Computed values

CrO6Rh3 (P2_1/c); r2SCAN+U; formation energy: -1.32 eV per atom
Sr4CaSi2 (Pmc21); DFT (r2SCAN) (remark: the magnetic order is undecided); magnetic moment: 0.06 μB per atom